Simulation summary

At the r²SCAN+rVV10 with HSE06 band edges level, the cubic KF(100)/cubic SiGe(110) interface shows a valence offset (film less substrate) of -5.00 eV and a conduction offset (film less substrate) of 2.40 eV.